At the r²SCAN ΔSCF on r²SCAN+rVV10 geometries level, a surface Al atom (bonded to F and 4 O, and to Cl of the adsorbate; 1.9 Å below the adsorbate-free surface's top heavy atom) beside intact adsorbed SiHCl3 on F-terminated amorphous Al2O3 (7.2 F nm⁻²) (coverage 0.90 per nm²) (remark: its lab check passed, but had no case like this; one small patch, and a learned potential made the glass; the surface is metastable, as it has a lower form; at best metastable, as a reacted form is lower) shows a ΔEB(Al 2p3/2) relative to the substrate line of 0.75 eV, an initial-state term of ΔEB(Al 2p3/2) relative to the substrate line of 0.72 eV and an Al 2p3/2 core-level shift from the substrate line (final-state part only) of 0.03 eV.